Computed values

Q: What does HISS give for PtPdV6Si3Ge (space group No. 6) (remark: doubtful: it includes the strain energy of another functional's geometry)?
A: The ΔH_mix relative to PtPdV6Si4 (Pm) and PtPdV6Ge4 (Pm) is 3.145 meV atom⁻¹.